1. amorphous-phase InGaZnO4, O atom (of a hydroxyl; neighbours Ga at 1.92 Å (which has 4 O), In at 2.21 Å (6 O), Zn at 2.29 Å (5 O); H at 0.982 Å; 0.98 Å from the defect) at interstitial H (charge +1; as a hydroxyl; nearest metals Zn at 2.2 Å, Ga at 2.3 Å, In at 2.4 Å, In at 2.6 Å and Zn at 2.7 Å): DFT-r2SCAN (remark: such values missed their lab check; a learned potential made the glass) C_Q(¹⁷O) -5.02 MHz, ηQ 0.63
2. a-In–Ga–Zn–O with cation ratio In:Ga:Zn = 2:1:1, O atom (bonded to 2 In and 2 Zn; 3.89 Å from the defect) at an O vacancy (charge +2; the missing O was bonded to 2 In and 1 Ga; nearest metals In at 2.2 Å, Ga at 2.7 Å, Zn at 2.7 Å, In at 2.7 Å and Zn at 3.0 Å): DFT-r2SCAN (remark: such values missed their lab check; a learned potential made the glass; the sign means little, as η is near 1) C_Q(¹⁷O) -3.59 MHz, ηQ 0.90
3. a-In–Ga–Zn–O with cation ratio In:Ga:Zn = 1:2:1, O atom (bonded to 2 In, 1 Ga and 1 Zn; 3.84 Å from the defect) at interstitial H (charge -1; as H on metal; nearest metals Zn at 1.6 Å, Ga at 1.8 Å, In at 3.1 Å, Ga at 3.2 Å and Ga at 3.2 Å): LAK on r2SCAN geometries (remark: such values missed their lab check; a learned potential made the glass; usually not the lowest form at this charge) C_Q(¹⁷O) 3.21 MHz
4. a-In–Ga–Zn–O with cation ratio In:Ga:Zn = 4:1:1, O atom (bonded to 2 In and 1 Ga at 1.85 to 2.09 Å), defect-free, quenched sample 4: HSE06 on r2SCAN geometries (remark: such values missed their lab check; a learned potential made the glass) C_Q(¹⁷O) 6.18 MHz
5. a-In–Ga–Zn–O with cation ratio In:Ga:Zn = 4:2:3, O atom (neighbours Ga at 1.93 Å (which has 5 O), Zn at 2.01 Å (4 O), In at 2.17 Å (6 O), In at 2.28 Å (5 O); 2.52 Å from the defect) at an O vacancy holding two H (charge 0; as two H on metals; the missing O was bonded to 3 In and 1 Zn; nearest metals Zn at 2.1 Å, In at 2.2 Å, In at 2.3 Å, In at 2.5 Å and Zn at 3.1 Å): LAK on r2SCAN geometries (remark: such values missed their lab check; a learned potential made the glass; the sign means little, as η is near 1) C_Q(¹⁷O) -2.02 MHz, ηQ 1
6. amorphous-phase Ga2O3, O atom (bonded to 3 Ga; 1.95 Å from the defect) at an O vacancy (charge +2; the missing O was bonded to 3 Ga; nearest metals Ga at 2.2 Å, Ga at 2.4 Å, Ga at 2.7 Å, Ga at 3.4 Å and Ga at 3.5 Å): LAK on r2SCAN geometries (remark: such values missed their lab check; a learned potential made the glass) C_Q(¹⁷O) 4.66 MHz
7. amorphous In-Ga-Zn oxide (In:Ga:Zn = 3:1:1), O atom (bonded to 4 In; 2.37 Å from the defect) at an O vacancy holding one H (charge +1; as H on metal; the missing O was bonded to 2 In and 1 Zn; nearest metals In at 1.8 Å, Zn at 1.9 Å, In at 2.1 Å, In at 3.3 Å and Zn at 3.4 Å): DFT-r2SCAN (remark: such values missed their lab check; a learned potential made the glass; includes a lasting rearrangement of the glass) C_Q(¹⁷O) 1.80 MHz, ηQ 0.11
8. a-In-Ga-O (cation ratio In:Ga = 1:1), O atom (bonded to 1 In and 2 Ga; 3.72 Å from the defect) at an O vacancy (charge +2; the missing O was bonded to 2 In and 1 Ga; nearest metals In at 2.1 Å, Ga at 2.5 Å, In at 2.6 Å, In at 3.2 Å and In at 3.3 Å): DFT-r2SCAN (remark: such values missed their lab check; a learned potential made the glass; includes a lasting rearrangement of the glass) C_Q(¹⁷O) 5.33 MHz, ηQ 0.44